Relaxed structures from a DFT study of an O vacancy near the interface of ZrO2/SiO2 on Si(001)

They can include metastable forms and reference structures, such as a clean host or a free molecule. Learned potentials proposed many of the starting structures, and made any amorphous part.

A periodic cell (H4O129Si122Zr33, charge +2), relaxed in r2SCAN:
288
Lattice="10.8885 0 0 0 10.8885 0 1.0815 -0.3679 38.1182" pbc="T T T"
O 2.837 2.76 0.095
O 8.327 8.13 0.167
Si 4.01 3.891 0.272
Si 9.439 9.317 0.294
Si 4.111 9.431 0.443
Si 1.597 1.753 0.451
Si 7.209 7 0.527
Si 2.009 7.12 0.468
Si 7.485 1.845 0.589
Si 9.176 3.612 0.614
Si 2.84 0.091 1.646
Si 0.232 8.215 1.584
Si 8.464 0.066 1.732
Si 5.659 2.838 1.664
Si 3.039 5.496 1.747
Si 8.322 5.421 1.82
Si 5.641 8.232 1.76
Si 0.104 2.805 1.862
Si 4.277 1.428 3.001
Si 9.789 6.837 3.027
Si 1.537 9.582 3.035
Si 1.562 4.194 3.091
Si 7.034 9.61 3.072
Si 9.785 1.335 3.205
Si 6.928 4.147 3.176
Si 4.358 6.839 3.153
Si 5.636 0.072 4.406
Si 2.933 2.782 4.402
Si 2.923 8.227 4.407
Si 8.41 8.209 4.396
Si 0.26 -0.001 4.519
Si 8.353 2.746 4.455
Si 0.225 5.533 4.463
Si 5.66 5.509 4.562
Si 1.615 1.417 5.815
Si 6.993 1.403 5.804
Si 4.263 4.122 5.825
Si 9.741 4.131 5.793
Si 1.582 6.885 5.807
Si 7.07 6.879 5.833
Si 9.746 9.54 5.819
Si 4.294 9.583 5.785
Si 8.375 0.039 7.138
Si 2.963 0.058 7.183
Si 0.225 2.774 7.156
Si 5.65 2.77 7.161
Si 2.926 5.513 7.159
Si 8.408 5.491 7.187
Si 0.22 8.201 7.186
Si 5.674 8.235 7.162
Si 4.332 1.416 8.547
Si 9.732 1.402 8.5
Si 7.015 4.122 8.521
Si 1.579 4.157 8.515
Si 4.311 6.85 8.518
Si 1.586 9.568 8.524
Si 7.044 9.587 8.528
Si 9.763 6.848 8.561
Si 11.074 0.02 9.854
Si 5.713 0.063 9.895
Si 8.365 2.748 9.876
Si 2.975 2.825 9.858
Si 5.668 5.487 9.886
Si 11.12 5.486 9.91
Si 2.969 8.22 9.884
Si 8.387 8.219 9.902
Si 1.585 1.419 11.096
Si 9.707 4.125 11.217
Si 1.607 6.861 11.248
Si 7.012 6.856 11.248
Si 4.377 9.57 11.227
Si 7.049 1.397 11.312
Si 4.339 4.143 11.297
Si 9.727 9.577 11.294
Si 2.993 0.126 12.425
Si 11.084 2.696 12.453
Si 8.37 5.506 12.599
Si 2.99 5.552 12.633
Si 11.132 8.216 12.608
Si 8.353 0.002 12.725
Si 5.702 2.768 12.683
Si 5.706 8.216 12.665
Si 1.551 4.078 13.735
Si 1.7 9.646 13.772
Si 4.307 1.349 13.956
Si 9.817 1.365 13.953
Si 7.051 4.158 14.048
Si 9.759 6.857 13.967
Si 4.287 6.941 14.085
Si 7.028 9.524 14.187
Si 2.65 2.553 15.082
Si 10.968 5.223 15.101
Si 0.593 0.228 15.187
Si 8.769 3.015 15.21
Si 3.314 8.802 15.236
Si 5.897 5.79 15.342
Si 5.118 10.438 15.27
Si 8.263 7.888 15.492
O 1.599 1.432 15.661
O 9.878 4.127 15.736
O 7.086 6.806 15.819
H 0.87 5.849 16.186
O 3.095 3.384 16.419
O 8.211 2.239 16.547
O 11.224 10.281 16.59
H 5.382 -0.021 16.676
O 2.522 8.67 16.71
O 5.197 5.387 16.767
O 8.928 8.142 16.999
Si 1.314 9.384 17.534
Si 7.914 2.731 18.046
Si 2.624 3.425 17.956
O 6.484 3.492 18.029
O 10.058 5.958 18.038
O 1.099 4.014 18.104
Si 5.35 4.634 18.166
Si 9.824 7.551 18.212
O 11.263 8.281 18.261
O 2.701 1.935 18.566
O 9.249 3.526 18.563
Si 10.536 4.534 18.648
O 3.85 4.236 18.679
O 1.992 10.28 18.711
O 7.63 1.483 19.015
O 5.982 5.56 19.354
Si 2.092 0.791 19.495
O 9.079 7.786 19.683
O 0.597 1.312 19.916
O 6.758 10.115 20.058
O 10.774 4.769 20.242
Si 7.618 0.591 20.332
O 9.188 0.287 20.676
O 2.976 0.609 20.851
Si 6.38 5.175 20.867
Si 10.505 1.067 21.145
O 7.85 4.6 21.229
Si 9.255 8.031 21.267
Zr 6.009 8.786 21.285
O 5.287 4.128 21.502
O 6.327 6.643 21.583
O 7.066 1.296 21.683
O 10.363 9.058 21.697
O 3.268 5.753 21.756
Zr 9.795 4.498 21.85
O 10.123 2.433 22.011
O 4.154 8.242 21.997
O 9.436 6.633 22.144
O 7.87 8.536 22.066
O 2.8 3.153 22.196
Si 3.881 4.336 22.238
O 1.552 7.689 22.24
O 11.32 0.379 22.397
Si 3.024 7.179 22.453
O 5.47 10.238 22.615
Zr 3.065 1.058 22.756
Zr 0.726 9.252 23.199
O 11.348 4.829 23.268
Zr 7.63 6.612 23.32
O 2.638 9.969 23.382
Zr 6.583 0.865 23.552
O 4.842 1.895 23.64
O 3.883 4.533 23.917
O 6.506 4.983 23.893
O 1.69 1.879 24.001
O 8.894 4.859 24.008
Zr 10.491 1.586 24.061
O 8.451 1.972 24.108
O 3.347 7.178 24.129
O 5.926 7.592 24.121
Zr 4.48 9.186 24.178
Zr 1.879 3.889 24.326
Zr 10.409 6.028 24.849
O 11.467 7.849 24.782
O 10.656 10.629 24.812
O 8.715 7.429 24.869
Zr 5.101 5.917 25.013
O 6.239 10.143 24.965
Zr 7.556 3.598 25.118
O 3.711 0.326 25.254
O 10.997 3.122 25.426
O 6.56 1.678 25.61
O 1.363 5.504 25.647
Zr 4.528 2.186 25.8
O 5.627 4.009 26.034
Zr 2.141 7.367 26.085
O 3.744 8.747 26.132
O 2.74 3.155 26.231
O 3.762 5.966 26.535
O 6.684 6.265 26.464
O 8.62 9.736 26.632
O 9.725 5.952 26.721
Zr 6.813 -0.256 26.833
Zr 8.294 7.561 26.878
Zr 10.534 10.423 26.89
O 1.488 0.802 27.035
O 8.011 3.709 27.049
O 1.292 9.122 27.012
Zr 3.055 10.459 27.044
O 9.937 1.459 27.14
Zr 0.933 2.751 27.307
O 4.735 0.889 27.488
O 6.474 8.811 27.687
Zr 6.538 4.849 27.991
O 2.009 6.869 28.197
O 9.997 7.863 28.166
O 7.271 1.098 28.315
Zr 3.423 5.396 28.344
O 10.376 3.899 28.366
O 4.879 3.64 28.535
Zr 8.89 2.438 28.56
O 7.97 6.178 28.711
O 2.139 3.908 28.852
Zr 9.917 5.842 28.932
O 5.092 6.329 29.025
O 2.795 9.632 29.042
O 10.558 10.258 29.005
Zr 0.848 8.463 29.136
Zr 5.597 1.837 29.326
O 11.658 1.771 29.494
Zr 5.755 8.283 29.52
O 7.287 3.435 29.554
O 5.415 10.452 29.817
O 3.685 1.442 30.023
O 11.106 6.872 30.284
O 9.196 1.819 30.478
Zr 2.184 2.702 30.455
O 7.342 8.186 30.563
Zr 3.622 10.31 30.689
Zr 10.747 0.359 30.768
O 9.524 4.669 30.952
O 4.437 8.446 31.1
O 0.892 9.33 31.059
O 5.824 2.457 31.386
Zr 7.898 3.223 31.598
O 1.752 0.903 31.809
O 1.116 3.891 31.802
O 3.601 3.673 31.928
Si 7.622 8.388 32.143
Si 10.557 4.565 32.181
O 6.985 4.905 32.272
O 2.438 7.127 32.364
O 9.098 7.847 32.394
Zr 11.084 7.888 32.373
O 9.746 -0.056 32.454
O 7.315 9.921 32.54
Si 4.761 2.716 32.589
O 7.774 1.68 32.816
O 4.028 1.303 32.94
Zr 2.504 5.211 32.903
O 11.163 5.859 32.93
O 3.173 9.887 32.859
O 6.434 7.549 32.96
Si 8.297 0.195 33.144
Si 2.621 0.499 33.164
O 9.802 3.559 33.239
Zr 4.069 7.979 33.181
O 4.671 5.932 33.257
Si 6.333 5.899 33.34
O 5.302 3.362 33.976
O 11.171 8.719 34.147
O 1.847 0.736 34.518
O 7.17 5.809 34.717
O 8.18 0.049 34.759
O 2.34 5.183 34.779
Si 9.96 3.427 34.926
O 3.3 7.619 34.98
O 11.481 2.861 35.25
O 8.742 2.504 35.392
O 9.618 4.913 35.442
O 9.209 7.476 35.408
O 3.416 2.529 35.459
Si 5.04 2.814 35.533
O 6.142 1.601 35.617
Si 10.682 8.176 35.6
Si 1.906 1.916 35.661
Si 8.47 6.055 35.691
Si 7.748 1.261 35.754
Si 2.36 6.511 35.756
O 11.741 7.011 35.98
O 5.381 3.83 36.753
O 10.751 9.286 36.793
O 1.85 1.235 37.113
O 2.838 5.949 37.172
O 7.864 5.993 37.182
O 8.078 0.843 37.255
H 5.83 9.628 37.336
H 10.719 3.659 37.389
O 4.101 7.933 38.068

A periodic cell (H4O129Si122Zr33, charge +2), relaxed in HSE06:
288
Lattice="10.8885 0 0 0 10.8885 0 1.0815 -0.3679 38.1182" pbc="T T T"
O 2.83 2.728 0.114
O 8.321 8.103 0.186
Si 3.999 3.859 0.282
Si 9.432 9.286 0.3
Si 1.592 1.72 0.455
Si 7.202 6.976 0.534
Si 2.003 7.102 0.467
Si 4.106 9.411 0.462
Si 7.473 1.818 0.6
Si 9.159 3.58 0.636
Si 0.224 8.187 1.591
Si 8.453 0.035 1.734
Si 2.831 0.067 1.662
Si 5.646 2.81 1.675
Si 3.025 5.47 1.746
Si 8.309 5.395 1.831
Si 5.633 8.203 1.77
Si 0.094 2.772 1.865
Si 4.266 1.403 3.012
Si 9.78 6.81 3.031
Si 1.526 9.555 3.041
Si 1.551 4.167 3.091
Si 7.026 9.582 3.078
Si 9.774 1.304 3.205
Si 6.915 4.12 3.182
Si 4.347 6.808 3.155
Si 5.628 0.045 4.409
Si 2.922 2.759 4.404
Si 2.914 8.199 4.407
Si 8.402 8.182 4.398
Si 0.249 -0.028 4.522
Si 8.344 2.719 4.452
Si 0.215 5.504 4.463
Si 5.647 5.482 4.567
Si 1.604 1.391 5.814
Si 6.985 1.377 5.803
Si 4.251 4.096 5.828
Si 9.731 4.104 5.79
Si 1.573 6.857 5.804
Si 7.061 6.852 5.833
Si 9.736 9.513 5.821
Si 4.285 9.556 5.783
Si 8.366 0.014 7.135
Si 2.954 0.033 7.178
Si 0.215 2.748 7.152
Si 5.641 2.743 7.158
Si 2.916 5.489 7.157
Si 8.399 5.464 7.183
Si 0.212 8.174 7.182
Si 5.665 8.209 7.159
Si 4.322 1.39 8.543
Si 9.723 1.377 8.495
Si 1.569 4.131 8.509
Si 7.005 4.096 8.515
Si 4.301 6.826 8.513
Si 1.578 9.542 8.518
Si 7.035 9.562 8.523
Si 9.754 6.821 8.556
Si 11.066 -0.006 9.843
Si 2.966 2.801 9.85
Si 5.705 0.037 9.888
Si 8.356 2.724 9.869
Si 5.659 5.462 9.876
Si 11.113 5.461 9.903
Si 2.962 8.198 9.877
Si 8.379 8.193 9.893
Si 1.575 1.394 11.082
Si 9.698 4.103 11.207
Si 1.6 6.837 11.239
Si 7.003 6.831 11.236
Si 4.372 9.545 11.221
Si 7.04 1.372 11.304
Si 4.33 4.12 11.286
Si 9.719 9.552 11.281
Si 2.987 0.106 12.409
Si 11.074 2.671 12.437
Si 2.985 5.531 12.622
Si 8.361 5.484 12.586
Si 11.124 8.192 12.594
Si 8.346 -0.025 12.711
Si 5.693 2.747 12.668
Si 5.701 8.188 12.656
Si 1.543 4.056 13.714
Si 1.695 9.622 13.751
Si 4.298 1.329 13.94
Si 9.807 1.34 13.936
Si 7.043 4.135 14.03
Si 9.749 6.837 13.953
Si 4.284 6.915 14.079
Si 7.026 9.494 14.172
Si 2.638 2.535 15.066
Si 10.952 5.194 15.076
Si 0.589 0.207 15.16
Si 8.755 2.987 15.194
Si 3.314 8.786 15.212
Si 5.116 10.415 15.24
Si 5.899 5.764 15.336
Si 8.261 7.865 15.492
O 1.588 1.413 15.628
O 9.861 4.102 15.701
O 7.083 6.785 15.803
H 0.845 5.812 16.172
O 3.065 3.369 16.405
O 8.202 2.222 16.538
H 5.379 -0.05 16.647
O 11.226 10.263 16.564
O 2.533 8.673 16.692
O 5.226 5.346 16.768
O 8.922 8.11 17.003
Si 1.318 9.376 17.51
Si 2.613 3.415 17.945
Si 7.922 2.703 18.042
O 6.485 3.446 18.048
O 1.101 4.021 18.119
O 10.066 5.948 18.058
Si 5.36 4.597 18.169
Si 9.836 7.54 18.215
O 11.273 8.267 18.23
O 9.249 3.515 18.539
O 2.669 1.926 18.551
O 3.854 4.207 18.661
Si 10.532 4.52 18.659
O 1.974 10.274 18.696
O 7.669 1.458 19.025
O 5.986 5.515 19.366
Si 2.067 0.783 19.48
O 9.131 7.79 19.702
O 0.573 1.292 19.918
O 6.771 10.1 20.071
O 10.74 4.727 20.259
Si 7.62 0.578 20.35
O 9.182 0.276 20.733
O 2.949 0.617 20.836
Si 6.371 5.153 20.887
Si 10.506 1.06 21.167
O 7.838 4.589 21.271
Si 9.274 8.008 21.292
Zr 6.031 8.758 21.279
O 5.268 4.123 21.525
O 6.316 6.624 21.59
O 7.042 1.289 21.686
O 3.263 5.766 21.773
O 10.348 9.043 21.781
Zr 9.782 4.486 21.874
O 10.127 2.422 22.037
O 4.178 8.247 22.009
O 7.873 8.482 22.061
O 2.779 3.173 22.199
O 9.442 6.605 22.16
O 1.579 7.73 22.242
Si 3.862 4.345 22.255
O 11.352 0.383 22.406
Si 3.038 7.196 22.461
O 5.585 10.154 22.648
Zr 2.981 1.086 22.729
Zr 0.755 9.266 23.221
O 11.317 4.817 23.296
Zr 7.62 6.594 23.327
O 2.68 9.992 23.381
Zr 6.56 0.864 23.549
O 4.78 1.808 23.621
O 3.866 4.528 23.932
O 6.494 4.98 23.91
O 1.653 1.919 23.993
O 8.876 4.864 24.027
Zr 10.479 1.602 24.081
O 8.436 1.974 24.122
O 3.353 7.189 24.135
O 5.925 7.573 24.144
Zr 4.494 9.172 24.174
Zr 1.859 3.906 24.359
O 10.666 -0.232 24.827
Zr 10.394 6.044 24.847
O 11.47 7.861 24.779
O 8.703 7.417 24.871
Zr 5.095 5.905 25.03
O 6.164 10.178 25.021
Zr 7.529 3.597 25.125
O 3.616 0.372 25.324
O 10.992 3.11 25.454
O 6.518 1.708 25.571
O 1.344 5.528 25.639
Zr 4.495 2.159 25.792
O 5.609 4.021 26.05
Zr 2.135 7.381 26.09
O 3.712 8.771 26.121
O 2.717 3.157 26.236
O 3.739 5.981 26.532
O 6.674 6.269 26.472
O 8.612 9.741 26.63
O 9.723 5.967 26.717
Zr 8.291 7.554 26.877
Zr 10.526 10.437 26.901
Zr 6.805 10.62 26.862
O 7.989 3.713 27.046
O 1.273 9.126 27.023
O 1.462 0.801 27.076
Zr 3.029 10.465 27.066
O 9.927 1.46 27.167
Zr 0.921 2.742 27.326
O 4.729 0.907 27.492
O 6.494 8.806 27.699
Zr 6.527 4.855 27.982
O 2.007 6.877 28.192
O 9.98 7.855 28.172
O 7.247 1.12 28.3
Zr 3.409 5.404 28.334
O 10.363 3.899 28.365
O 4.878 3.657 28.549
Zr 8.869 2.45 28.555
O 7.967 6.17 28.697
O 2.148 3.903 28.862
Zr 9.906 5.841 28.92
O 5.073 6.333 29.006
O 10.551 10.256 29
Zr 11.708 8.461 29.138
O 2.751 9.646 29.074
Zr 5.581 1.867 29.308
O 11.66 1.774 29.515
Zr 5.756 8.272 29.522
O 7.274 3.437 29.551
O 5.403 10.419 29.776
O 3.696 1.442 30.028
O 11.09 6.859 30.265
O 9.181 1.814 30.451
Zr 2.188 2.691 30.459
O 7.327 8.176 30.57
Zr 3.645 10.306 30.678
Zr 10.737 0.355 30.758
O 9.52 4.641 30.963
O 4.44 8.441 31.089
O 11.707 9.309 31.058
O 5.818 2.461 31.379
Zr 7.887 3.217 31.586
O 1.753 0.881 31.794
O 1.126 3.88 31.797
O 3.595 3.669 31.932
Si 7.619 8.384 32.143
Si 10.564 4.54 32.181
O 6.99 4.889 32.287
O 9.74 -0.033 32.44
O 2.443 7.112 32.358
O 9.093 7.841 32.387
Zr 11.065 7.866 32.37
O 7.322 9.918 32.535
Si 4.756 2.71 32.584
O 7.771 1.682 32.797
O 3.185 9.879 32.836
O 4.022 1.296 32.923
Zr 2.501 5.205 32.894
O 11.173 5.842 32.908
O 6.435 7.543 32.96
Si 8.295 0.201 33.133
Si 2.623 0.485 33.148
O 4.676 5.932 33.243
Zr 4.065 7.963 33.162
O 9.829 3.541 33.252
Si 6.337 5.894 33.341
O 5.287 3.344 33.979
O 11.152 8.693 34.138
O 1.853 0.724 34.503
O 8.178 0.049 34.745
O 7.169 5.809 34.72
O 2.354 5.187 34.762
Si 9.973 3.407 34.936
O 3.314 7.617 34.962
O 11.489 2.84 35.272
O 8.758 2.481 35.392
O 9.217 7.447 35.419
O 3.42 2.498 35.469
Si 5.039 2.792 35.535
O 9.611 4.888 35.45
O 6.151 1.592 35.611
Si 10.685 8.154 35.598
Si 1.912 1.886 35.664
Si 8.468 6.035 35.698
Si 2.378 6.51 35.741
Si 7.754 1.251 35.753
O 11.76 7.006 35.966
O 5.373 3.794 36.766
O 10.747 9.252 36.8
O 1.861 1.196 37.11
O 2.849 5.952 37.159
O 7.862 5.975 37.187
O 8.075 0.837 37.255
H 10.688 3.622 37.405
H 5.824 9.612 37.359
O 4.093 7.921 38.089

A periodic cell (H4O129Si122Zr33, charge +1, net moment 1 μB), relaxed in HSE06:
288
Lattice="10.8885 0 0 0 10.8885 0 1.0815 -0.3679 38.1182" pbc="T T T"
O 2.855 2.732 0.147
O 8.329 8.114 0.212
Si 4.029 3.858 0.297
Si 9.456 9.282 0.297
Si 1.604 1.73 0.445
Si 2.011 7.08 0.419
Si 7.207 6.981 0.523
Si 4.11 9.406 0.457
Si 7.502 1.816 0.596
Si 9.175 3.585 0.642
Si 0.242 8.169 1.576
Si 8.473 0.031 1.735
Si 2.834 0.065 1.653
Si 5.668 2.797 1.679
Si 3.031 5.47 1.736
Si 8.31 5.397 1.827
Si 5.639 8.204 1.769
Si 0.106 2.77 1.869
Si 4.274 1.395 3.008
Si 9.787 6.808 3.024
Si 1.532 9.546 3.032
Si 1.562 4.168 3.089
Si 4.347 6.808 3.15
Si 7.035 9.583 3.075
Si 9.784 1.303 3.21
Si 6.925 4.117 3.183
Si 5.633 0.04 4.409
Si 2.929 2.755 4.401
Si 2.917 8.198 4.407
Si 8.407 8.18 4.395
Si 0.256 -0.037 4.519
Si 8.351 2.717 4.456
Si 0.218 5.501 4.461
Si 5.647 5.478 4.562
Si 1.608 1.387 5.811
Si 6.987 1.375 5.804
Si 4.253 4.093 5.828
Si 9.736 4.102 5.793
Si 7.061 6.849 5.829
Si 1.573 6.856 5.804
Si 9.738 9.51 5.821
Si 4.288 9.554 5.785
Si 8.366 0.011 7.137
Si 2.955 0.03 7.18
Si 0.216 2.743 7.153
Si 5.641 2.741 7.16
Si 2.914 5.486 7.158
Si 8.398 5.461 7.184
Si 0.211 8.171 7.185
Si 5.666 8.205 7.16
Si 4.319 1.39 8.546
Si 9.721 1.375 8.498
Si 1.565 4.128 8.513
Si 7.004 4.095 8.519
Si 4.299 6.823 8.515
Si 1.576 9.541 8.52
Si 7.032 9.56 8.526
Si 9.75 6.819 8.559
Si 11.061 -0.008 9.848
Si 5.699 0.036 9.892
Si 8.352 2.721 9.874
Si 2.959 2.798 9.856
Si 5.653 5.459 9.881
Si 11.105 5.456 9.907
Si 2.957 8.195 9.88
Si 8.373 8.19 9.898
Si 1.567 1.393 11.092
Si 9.69 4.099 11.217
Si 1.592 6.834 11.241
Si 6.994 6.829 11.242
Si 4.362 9.546 11.225
Si 7.032 1.371 11.309
Si 4.322 4.119 11.292
Si 9.712 9.55 11.286
Si 2.975 0.102 12.421
Si 11.066 2.668 12.452
Si 2.975 5.53 12.628
Si 8.347 5.479 12.594
Si 11.115 8.188 12.599
Si 8.336 -0.027 12.717
Si 5.682 2.744 12.677
Si 5.689 8.189 12.658
Si 1.536 4.055 13.728
Si 1.679 9.62 13.763
Si 9.791 1.338 13.95
Si 4.285 1.328 13.951
Si 7.023 4.135 14.044
Si 9.737 6.833 13.955
Si 4.267 6.925 14.081
Si 7.013 9.491 14.176
Si 2.628 2.533 15.086
Si 10.938 5.193 15.085
Si 0.57 0.201 15.177
Si 8.733 2.984 15.209
Si 3.293 8.788 15.233
Si 5.104 10.413 15.25
Si 5.872 5.773 15.345
Si 8.25 7.862 15.494
O 1.574 1.407 15.626
O 9.845 4.099 15.696
O 7.071 6.782 15.797
H 0.829 5.812 16.18
O 3.047 3.348 16.433
O 8.179 2.222 16.55
O 11.216 10.267 16.583
H 5.377 -0.049 16.653
O 2.51 8.675 16.707
O 5.17 5.39 16.768
O 8.915 8.112 16.993
Si 1.303 9.383 17.544
Si 7.885 2.728 18.05
Si 2.591 3.41 17.977
O 6.475 3.517 18.001
O 1.077 4.019 18.125
O 10.05 5.952 18.053
Si 5.329 4.64 18.173
Si 9.807 7.542 18.228
O 11.244 8.277 18.249
O 9.23 3.515 18.537
O 2.654 1.931 18.602
O 3.832 4.222 18.666
Si 10.51 4.527 18.678
O 1.976 10.281 18.715
O 7.556 1.5 19.027
O 5.947 5.559 19.364
Si 2.058 0.78 19.536
O 9.06 7.789 19.685
O 11.444 1.268 19.942
O 6.681 10.117 20.061
Si 7.559 0.581 20.333
O 10.718 4.746 20.265
O 9.134 0.262 20.614
O 2.932 0.615 20.89
Si 6.367 5.194 20.881
Si 10.426 1.043 21.146
O 7.821 4.576 21.204
Si 9.219 8.015 21.281
Zr 5.988 8.808 21.34
O 5.274 4.162 21.527
O 6.336 6.662 21.589
O 7.051 1.265 21.704
O 10.358 8.994 21.714
O 3.256 5.778 21.783
Zr 9.737 4.486 21.879
O 10.062 2.423 21.987
O 4.149 8.253 22.015
O 9.356 6.61 22.14
O 7.851 8.558 22.077
O 2.824 3.177 22.243
Si 3.884 4.376 22.284
O 1.553 7.707 22.27
O 11.152 0.328 22.419
Si 3.02 7.2 22.489
O 5.436 10.261 22.655
Zr 3.098 1.062 22.796
Zr 0.705 9.255 23.221
O 11.292 4.813 23.262
Zr 7.591 6.636 23.38
O 2.61 9.987 23.381
Zr 6.575 0.877 23.588
O 4.85 1.918 23.656
O 1.628 1.855 23.891
O 3.863 4.584 23.948
O 6.475 5.024 23.943
O 8.859 4.888 24.028
Zr 10.45 1.574 24.053
O 8.423 2.005 24.107
O 3.345 7.209 24.16
O 5.896 7.611 24.156
Zr 4.455 9.212 24.219
Zr 1.854 3.862 24.291
Zr 10.414 6.043 24.838
O 11.461 7.857 24.793
O 10.641 10.645 24.84
O 8.714 7.445 24.878
O 6.231 10.173 24.988
Zr 7.519 3.627 25.139
Zr 5.058 5.939 25.085
O 3.712 0.328 25.234
O 10.999 3.097 25.39
O 6.56 1.704 25.61
O 1.372 5.511 25.589
Zr 4.524 2.199 25.807
O 2.714 3.075 26.087
O 5.597 4.026 26.066
Zr 2.133 7.352 26.123
O 3.711 8.772 26.142
O 6.687 6.288 26.476
O 3.758 6.022 26.632
O 8.614 9.764 26.639
O 9.765 6.003 26.715
Zr 6.82 -0.232 26.853
Zr 8.306 7.582 26.887
Zr 10.531 10.441 26.907
O 1.476 0.8 27.018
O 7.988 3.754 27.045
O 1.284 9.139 27.019
Zr 3.038 10.478 27.043
O 9.937 1.475 27.166
Zr 0.929 2.744 27.28
O 4.713 0.927 27.478
O 6.489 8.847 27.697
Zr 6.514 4.909 28.019
O 1.942 6.885 28.203
O 9.988 7.917 28.159
O 7.259 1.145 28.301
O 10.374 3.929 28.342
Zr 8.883 2.491 28.54
Zr 3.39 5.46 28.514
O 4.88 3.702 28.603
O 2.173 3.861 28.596
O 8.014 6.189 28.689
Zr 9.949 5.878 28.903
O 5.168 6.39 29.02
O 2.797 9.682 29.033
O 10.601 10.318 29.009
Zr 0.838 8.514 29.135
Zr 5.602 1.882 29.334
O 0.852 1.85 29.506
Zr 5.776 8.334 29.533
O 7.289 3.464 29.553
O 5.411 10.499 29.802
O 3.724 1.496 30.031
O 11.079 6.938 30.273
O 9.228 1.866 30.436
Zr 2.298 2.876 30.376
O 7.372 8.236 30.55
Zr 10.836 0.456 30.744
Zr 3.622 10.366 30.676
O 9.548 4.672 30.948
O 0.906 9.374 31.047
O 4.455 8.506 31.085
O 5.856 2.489 31.403
Zr 7.921 3.254 31.571
O 1.874 0.923 31.779
O 1.126 3.862 31.785
O 3.589 3.565 32.075
Si 7.683 8.435 32.121
Si 10.593 4.567 32.163
O 7.05 4.935 32.273
Zr 11.132 7.918 32.346
O 9.834 0.053 32.438
O 2.453 7.205 32.384
O 9.152 7.892 32.373
O 7.409 9.972 32.514
Si 4.817 2.675 32.643
O 7.83 1.73 32.805
Zr 2.541 5.237 32.754
O 11.217 5.88 32.853
O 6.497 7.598 32.941
O 3.195 9.894 32.853
O 4.156 1.234 33.005
Si 8.38 0.253 33.116
Si 2.691 0.52 33.152
O 4.726 5.976 33.179
Zr 4.089 8.008 33.151
O 9.855 3.595 33.261
Si 6.38 5.95 33.303
O 5.38 3.35 34.012
O 11.18 8.735 34.136
O 1.896 0.789 34.492
O 8.249 0.085 34.733
O 2.415 5.239 34.652
O 7.195 5.856 34.703
Si 10.011 3.45 34.931
O 3.386 7.651 34.978
O 11.529 2.896 35.289
O 8.81 2.514 35.416
O 9.252 7.475 35.431
O 3.476 2.532 35.502
O 9.635 4.922 35.468
Si 5.098 2.808 35.551
Si 10.731 8.167 35.58
Si 7.814 1.271 35.746
O 6.206 1.602 35.653
Si 1.955 1.938 35.653
Si 8.488 6.068 35.682
Si 2.429 6.516 35.675
O 11.811 7.018 35.932
O 5.422 3.799 36.799
O 10.787 9.244 36.811
O 1.885 1.236 37.102
O 2.874 5.94 37.111
O 8.136 0.834 37.25
O 7.87 6.004 37.174
H 10.716 3.634 37.419
H 5.835 9.61 37.361
O 4.104 7.912 38.088
